Formula  Case  Theory  Remark  Result
SiH2I2* → SiH2I* + I* on CoSi2(111), Si-terminated, 0.7 iPr-DAD nm⁻² precoverage  1.49 nm² cell, iPr-dad: 1,4-diisopropyl-1,4-diazabutadiene  harmonic transition-state theory on r²SCAN+rVV10//rev-vdW-DF2  the same calculation in rev-vdW-DF2 missed its lab check on clean surfaces' barriers; DFT didn't follow the whole path  log10 of the forward rate constant in s⁻¹ (200 °C) 5.0; log10 of the forward rate constant in s⁻¹ (300 °C) 6.3; log10 of the forward rate constant in s⁻¹ (400 °C) 7.2; log10 of the backward rate constant in s⁻¹ (300 °C, per site at unit coverages) -9.1; log10 of the reaction probability per collision from the gas (300 °C, if the layer doesn't block it) -5.1
SiH3CH3* → CH3* + SiH3* on the Co/Si-terminated CoSi(100) surface with 0.6 iPr-dad nm⁻² preadsorbed  1.56 nm² cell, iPr-dad: 1,4-diisopropyl-1,4-diazabutadiene  harmonic transition-state theory on r²SCAN+rVV10//rev-vdW-DF2  the same calculation in rev-vdW-DF2 missed its lab check on clean surfaces' barriers; the energy of spin polarization is rev-vdW-DF2's; an adsorbed state may be short-lived; it may split as it lands; the barrier may be too high, as the path starts above the reactants' lowest state; the slab's lower magnetic state isn't used  log10 of the forward rate constant in s⁻¹ (200 °C) -2.7; log10 of the forward rate constant in s⁻¹ (300 °C) -0.2; log10 of the forward rate constant in s⁻¹ (400 °C) 1.7
elementary step SiBr2N(CH3)2* → SiBrN(CH3)2* + Br* on the Si-terminated (210) surface of HfSi (cell with b < c < a)  -  harmonic transition-state theory on rev-vdW-DF2  this method missed its lab check on barriers; a bond is so stretched that an adsorbate may be little more than its pieces; no saddle was found on the path  log10 of the forward rate constant in s⁻¹ (200 °C) 12.8; log10 of the forward rate constant in s⁻¹ (300 °C) 12.9; log10 of the forward rate constant in s⁻¹ (400 °C) 13.0
the reaction Al(CH3)2ClF* + ZrF3* → Zr(CH3)F3* + Al(CH3)ClF* on Al-terminated D023-ZrAl3(110)  -  harmonic transition-state theory on optB88-vdW//rev-vdW-DF2  the same calculation in rev-vdW-DF2 missed its lab check on barriers; the saddle is only one stage's, and another may be higher; the barrier may be too low, as DFT didn't follow the whole path; DFT didn't follow the whole path  log10 of the forward rate constant in s⁻¹ (200 °C, per site at unit coverages) 2.3; log10 of the forward rate constant in s⁻¹ (300 °C, per site at unit coverages) 4.0; log10 of the forward rate constant in s⁻¹ (400 °C, per site at unit coverages) 5.2; log10 of the backward rate constant in s⁻¹ (300 °C, per site at unit coverages) -0.6
reaction cyclo[CH(CH2CH3)CH2CH2CH2CH2]* → cyclo[C(CH2CH3)CH2CH2CH2CH2]* + H* on Al-terminated NiAl(100)  -  harmonic transition-state theory on optB88-vdW//rev-vdW-DF2  the same calculation in rev-vdW-DF2 missed its lab check on barriers; further bonds break past the saddle  log10 of the forward rate constant in s⁻¹ (200 °C) 2.4; log10 of the forward rate constant in s⁻¹ (300 °C) 4.1; log10 of the forward rate constant in s⁻¹ (400 °C) 5.3; log10 of the backward rate constant in s⁻¹ (300 °C, per site at unit coverages) 0.4; log10 of the reaction probability per collision from the gas (300 °C) -6.8
reaction HF* → F* + H* on Al/Cu-terminated η2-CuAl(001) (axes b < c < a)  -  harmonic transition-state theory on r²SCAN+rVV10//rev-vdW-DF2  the same calculation in rev-vdW-DF2 missed its lab check on barriers  log10 of the forward rate constant in s⁻¹ (200 °C) 13.0; log10 of the forward rate constant in s⁻¹ (300 °C) 13.1; log10 of the forward rate constant in s⁻¹ (400 °C) 13.1; log10 of the backward rate constant in s⁻¹ (300 °C, per site at unit coverages) -2.0; log10 of the reaction probability per collision from the gas (300 °C) 0.0
reaction Cu(dmap)2* → Cu(dmap)* + dmap* on Al-terminated θ-CuAl2(001) precovered with 21.9 Cu per nm²  1.83 nm² cell, dmap: 1-dimethylamino-2-propoxide  harmonic transition-state theory on rev-vdW-DF2  this method missed its lab check on clean surfaces' barriers; the surface itself rearranges; a bond is so stretched that an adsorbate may be little more than its pieces; the layer has a lower arrangement that the search missed; the saddle has no imaginary mode on a rigid slab; the layer rearranges into a lower form than its reference; the layer is metastable; may be too fast, as any rise to the separated fragments isn't counted  log10 of the forward rate constant in s⁻¹ (200 °C) 9.2; log10 of the forward rate constant in s⁻¹ (300 °C) 9.7; log10 of the forward rate constant in s⁻¹ (400 °C) 10.1
reaction Ru(CH2CHCH2)2(cod)* → Ru(CH2CHCH2)(cod)* + CH2CHCH2* on Ru(0001) precovered with 7.5 O per nm²  1.59 nm² cell, cod: 1,5-cyclooctadiene  harmonic transition-state theory on r²SCAN+rVV10//rev-vdW-DF2  the same calculation in rev-vdW-DF2 missed its lab check on clean surfaces' barriers; the saddle is mainly another motion than the bond's breaking; may be too fast, as any rise to the separated fragments isn't counted  log10 of the forward rate constant in s⁻¹ (200 °C) -1.4; log10 of the forward rate constant in s⁻¹ (300 °C) 1.2; log10 of the forward rate constant in s⁻¹ (400 °C) 3.0